## rhombohedral Al4GaN5 (aluminum gallium nitride) (R3m, rhombohedral), +0.8% (0001) biaxial strain
DFT (PBEsol) results
hole mass (harmonic mean over directions): 0.687 m_e
energy relative to the unstrained cell: 1.937 meV/atom
mean in-plane stress, positive in tension: 3.747 GPa

## tetragonal Sr2CaTi3O9 (strontium calcium titanium oxide) (P4/mmm, tetragonal), pressurized to 3 GPa
DFT (PBEsol) results
remark: doubtful
hole mass (harmonic mean over directions): 1.115 m_e

## 2H-CuInO2 (P63/mmc), +2% uniaxial strain along [0001]
AM05 results
remark: doubtful: the gap is so narrow that the bands may be inverted
hole mass (harmonic mean over directions): 2.848 m_e

## monoclinic Mg3Zn3Al4N8 (magnesium zinc aluminum nitride) (C2, monoclinic), +3% uniaxial strain parallel to [010]
DFT (r2SCAN) results
remark: doubtful
hole mass (harmonic mean over directions): 1.206 m_e